{"formula": "Mg2HgSeTe2", "sg": "I-4m2", "xc": "HSE06 hybrid DFT", "calculated Eg^dir [eV]": 1.596}